{"compound": "TlPbSbBr6", "space_group": "P312", "method": "HSE06", "formation energy [eV per atom]": -0.89}
{"compound": "Cu3LiNa2Si6", "space_group": "R32, rhombohedral", "method": "HSE06", "remark": "doubtful: it includes the strain energy of another functional's geometry", "formation energy [eV per atom]": 0.23}
{"compound": "TaAsSe", "space_group": "Immm, orthorhombic", "method": "PET-MAD-S 1.6 (machine-learned potential)", "formation energy [eV per atom]": -0.67}
{"compound": "AsAl3N2P2", "space_group": "P3m1, trigonal", "method": "OFR2", "formation energy [eV per atom]": -0.50}